At the r²SCAN level, the (010) surface of Zr3MoRu2Si3 [Amm2] (5.9 Å film) shows a mean nearest-neighbor separation of 2.555 angstrom, a slab thickness between the outermost nuclei of 4.472 angstrom and a shortest interatomic distance of 2.394 angstrom.
At the PBEsol+DMFT level, Rh₁₄FeMo [P4/mmm] shows a maximum long-time d-shell magnetic moment in the paramagnetic phase of 2.497 Bohr magnetons and a largest instantaneous d-shell magnetic moment of 2.787 Bohr magnetons.
According to LDA, Zn₃Sr₂(110) [Cmce] (t_film = 9.9 Å) has an average DOS within approximately ±0.2 eV of the Fermi level of 0.685 states/eV per atom.
At the r²SCAN level, Ti₂PBi(11-20) [P6₃/mmc] (t_film = 3.6 Å) shows a mean nearest-neighbor separation of 2.494 angstrom, a slab thickness between the outermost nuclei of 3.211 angstrom and a shortest interatomic distance of 2.386 angstrom.
At the GGA-PBEsol level, palladium(111) [Fm-3m] (t_film = 4.5 Å) shows an average DOS within approximately ±0.2 eV of the Fermi level of 2.409 states/eV per atom.
At the GGA-PBEsol level, a neutral v_Ga center (next to 3 N and 1 P) in Al₃Ga₂N₂P₃ [P1] (30-site supercell, all Δμ = 0 relative to the elemental phases) (remark: doubtful) shows a defect formation enthalpy ΔH_f of 4.13 eV.
According to HSE, Sn₂Au₂CaSr(11-20) [P-3m1] (t_film = 4.8 Å) has a theoretical electronic band gap of 0.00 eV.
According to r²SCAN, the (10-10) surface of Zr6AlAs2 [P-62m] (12.7 Å film) has a surface energy per unit area of 1.72 J m⁻².
At the GGA-PBEsol level, WZrMn₂O₈(010) [Cmmm] (t_film = 3.5 Å) (remark: not the ground state) shows a surface energy per unit area of 0.46 J m⁻².
At the r²SCAN level, AlNi₂ [Pnma] shows a mean atomic volume of 11.2 Å³/atom.
At the SevenNet-0 (machine-learned potential) level, In₃RhIr₂Mg₃(10-10) [P-62m] (t_film = 6.6 Å) shows a surface energy per unit area of 1.17 J m⁻².
According to HSE, Ti₆NO(10-11) [P-31c] (t_film = 8.0 Å) has an average DOS within approximately ±0.2 eV of the Fermi level of 0.546 states/eV per atom.
At the sX-LDA level, a Cl_Te center (site 4 of 4) in Sb₄AsTe₇ [P-3m1] (with 14.3% chlorine) shows an average DOS within approximately ±0.4 eV of the Fermi level of 0.324 states/eV per atom.
At the PET-OMat-S (machine-learned potential) level, Zn₆IrCa₂ [P-3m1] shows a mean atomic volume of 18.5 Å³/atom.
At the HSE level, Cr substituting for Nb in ferroelectric LiNbO3 [R3c] (1 in 8) (remark: doubtful: it includes the strain energy of another functional's geometry) shows a substitution energy E_sub of 5.59 eV.
According to r²SCAN, the (001) surface of Ti2Nb [I4/mmm] (13.1 Å film) has an average DOS within approximately ±0.2 eV of the Fermi level of 1.717 states/eV per atom.
According to r2SCAN+D3(BJ), Ta₂Zr₂Se₇S [P-3m1] (middle one of the dopant pairs) (remark: doubtful: the cell, or its vacuum, may be too small for this result) has a pair binding energy (negative = bound) of 0.022 eV.
According to GGA-PBEsol, a Ta_Fe center in α-iron (with 3.12% tantalum) has an average DOS within approximately ±0.4 eV of the Fermi level of 0.891 states/eV per atom, a spin polarization around the Fermi energy of 30.45 %, a net magnetic moment of the simulation cell (spin only) of 65.04 Bohr magnetons and a max. atomic spin moment m_s of 2.281 Bohr magnetons.
According to r²SCAN, GaCu₃Ca₂(10-10) [P6₃/mmc] (t_film = 4.6 Å) has an average DOS within approximately ±0.2 eV of the Fermi level of 0.619 states/eV per atom.
According to HISS, CuY₂S₂Te₂O₁₄ [P-1] (remark: doubtful) has a theoretical maximum bandgap in the neighbourhood of the Fermi energy of 5.191 eV.
According to PBEsol+D3(BJ), Ba substituting for Cs in CsK2Au3Sb2 [R-3m] (1 in 4) has a theoretical maximum bandgap in the neighbourhood of the Fermi energy of 0.611 eV and a theoretical energy gap between occupied and unoccupied states of 0.000 eV.
According to PET-OMAD-S+D3(BJ) (machine-learned potential), scandium(III) telluride(010) [Immm] (t_film = 14.4 Å) has a surface energy per unit area of 0.69 J m⁻².
At the GGA-PBEsol level, As substituting for Se in CuAl2Se4 [I-42m] (1 in 20) shows an average DOS within approximately ±0.4 eV of the Fermi level of 0.428 states/eV per atom.
According to HSE06+D3(BJ), a sheet of TiSnSe2Te2 [P2/m] (2 layers) has a theoretical electronic band gap of 0.00 eV.